When hydrogen interstitial at the TiSi(111)/Si(001) interface (1.12 x 10^14 cm^-2) is calculated with r2SCAN (remark: an idealized interface; this method failed its lab check), the impurity energy at the interface relative to the Si interior is -1.99 eV, the segregation energy from bulk TiSi is -0.52 eV, the E(impurity in TiSi) − E(impurity in Si) is -1.47 eV and the n-SBH shift relative to the undoped interface is -0.06 eV. We ran r2SCAN+rVV10 on Pnma YF3(010) grown on Fm-3m TaN(100) (remark: this method missed its lab check) and found that its out-of-plane static dielectric constant of the film is 8.96. We ran r2SCAN on a crystalline AlMo gate on a-ZrO2, with 2 O/nm² at the interface (remark: a learned potential made the glass; this method failed its lab check) and found that its EWF is 3.657 eV. When a crystalline Ir gate on a-ZrO2, with 4.5 O/nm² at the interface is calculated with r2SCAN with HSE06 band edges (remark: a learned potential made the glass; doubtful), the hole injection barrier is 2.56 eV.